Calculated properties

Selenium-site tellurium in triclinic ordered GeSe0.75S0.25 (P-1, No. 2) (an ordered alloy, on the 2i site with 3 Ge neighbours at a mean 2.56 Å) was studied in r²SCAN+rVV10, where its Bader charge of the Te atom (defect charge 0) equals -0.39 e.